DFT results

Compound & Space group & Case & Functional & Remark & Result \\
\hline
Al$_2$IrLa (001) surface & Cmcm & 3.7 Å thick & r2SCAN & - & density of states within about 0.2 eV of the Fermi level 0.908 states/eV per atom \\
Ni$_4$Fe$_5$Mn (110) surface & P4mm & 6.9 Å thick & SOGGA & doubtful: the run may have ended in a false, metastable or unconverged electronic or spin state & density of states within about 0.2 eV of the Fermi level 1.139 states/eV per atom; spin polarisation near the Fermi level -41.81 % \\
Bi$_4$Y$_5$S (001) surface & I4/m & 12.3 Å thick & r2SCAN+SOC & - & density of states within about 0.2 eV of the Fermi level 0.259 states/eV per atom \\
La$_6$PAs$_5$ (010) surface & C2/m & 12.9 Å thick & PBEsol & - & density of states within about 0.2 eV of the Fermi level 0.254 states/eV per atom \\